interstitial H near the interface of SiO2 on 4H-SiC(1-100) (5.6 Å into the amorphous SiO2 from interface 2, bonded to 1 O at charge +1, bonded to 1 O at charge -1) was studied in HSE06 (remark: one site in one model), where its spin-only total magnetic moment of the supercell, charge state +1 equals 0.00 μ_B, its shortest bond distance from the H atom, to a neighbouring O, charge state +1 equals 0.973 Å and its net atomic charge on the H atom from IAO population analysis, charge state +1 equals 0.44 e.
Within HSE06, an O vacancy with added H near the interface of amorphous HfO2 on amorphous SiO2 (0.8 Å into the amorphous SiO2 from interface 1) (remark: one site in one model) is found to have a spin-only total magnetic moment of the supercell, charge state +1 of 0.00 μ_B, a shortest bond distance from the H atom, to a neighbouring Si, charge state +1 of 1.466 Å and a net atomic charge on the H atom from IAO population analysis, charge state +1 of -0.22 e.